Simulation summary

bare Si(100), with buckled dimers (p(2×2)) versus amorphous Si3N4 with 4.3 NH2 and 4.3 NH per nm², initial uptake of Ge2H6 with no inhibitor, precursor at 10 Pa
functional: transition-state theory on rev-vdW-DF2//r2SCAN+rVV10 (no better than guessing on published processes)
remark: this method missed its lab check on sticking probabilities; first steps on ideal surfaces, not a film's selectivity; one patch of a glass that a learned potential made; the limits are for a further step that takes 1 s or no time; the slab has a lower form; this approach missed its lab check on selectivity
log10(uptake rate on bare Si / uptake rate on Si3N4) at 400 °C (lower bound): 5.5
log10(uptake rate on bare Si / uptake rate on Si3N4) at 500 °C (lower bound): 4.1
log10(uptake rate on bare Si / uptake rate on Si3N4) at 600 °C (lower bound): 2.3
upper bound on log10 of the ratio of the uptake rate on bare Si to that on Si3N4 at 400 °C: 11.2
upper bound on log10 of the ratio of the uptake rate on bare Si to that on Si3N4 at 500 °C: 9.2
upper bound on log10 of the ratio of the uptake rate on bare Si to that on Si3N4 at 600 °C: 9.2